Calculated properties

When In3Ti2SnO6 in C2/m is calculated with r²SCAN, the density ρ is 6.209 g/cc, the ⟨d_NN⟩ is 2.045 Å, the a-axis length is 5.656 Å, the lattice constant b is 9.740 Å, the length of lattice vector c is 6.629 Å and the β (conventional cell) is 106.4 deg.

We ran GGA-PBEsol on the (10-10) surface of UHg2 in P6/mmm (4.4 Å film) and found that its electronic density of states near the Fermi level (within about 0.2 eV) is 2.403 states/eV per atom, its spin polarization P close to the Fermi level is 48.09 % and its highest spin magnetic moment among all atomic sites is 2.818 Bohr magnetons.

We ran MACE-MPA-0 (machine-learned potential) on the Ga_Sn defect (site 2 of 2) in MgSn3 in I4/mmm (1 in 24) and found that its substitutional energy is -0.03 eV.

We ran PBEsol+SOC on the Sb_As defect (site 3 of 3) in Al7P2As5 in Imm2 (1 in 10) and found that its substitutional energy is 0.87 eV.

We ran HSE06 on the Sb_Te defect in Ge4S2SeTe in Cc (1 in 4) and found that its calculated widest band gap in the vicinity of the Fermi level is 0.618 eV and its calculated HOMO-LUMO gap is 0.000 eV.

When NaLiZnSe2 (001) in C2/m (7.9 Å film) is calculated with r²SCAN, the surface energy per unit area is 0.33 J/m².

When the Al_Pt defect in orthorhombic PtSi in Pnma (1 in 16) is calculated with WC (remark: doubtful: it includes the strain energy of another functional's geometry), the substitutional energy is 1.97 eV.

When LiCNS (010) in Pnma (7.3 Å film) is calculated with N12-SX (remark: doubtful: the cells may differ in a second way, such as a distortion that only some of them made, so their differences needn't come from the stated change), the ionization energy is 7.07 eV.

When Pd4Te (110) in P-421c (3.8 Å film) is calculated with HSE06 (remark: doubtful: it includes the strain energy of another functional's geometry), the surface energy per unit area is 1.16 J/m².

When a (110) slab of CaY2Ru (about 10 Å thick (on the ordered crystal's own axes), with Ba for the outermost Ca) is calculated with GGA-PBEsol, the electron work function is 2.68 eV.

We ran PET-OMat-S (machine-learned potential) on Zr6RuSe2 in P-62m and found that its B_0 is 114 GPa.

We ran LDA on CuAl5 (101) in P4/mmm (10.9 Å film) (remark: doubtful: it includes the strain energy of another functional's geometry) and found that its surface energy per unit area is 1.19 J/m².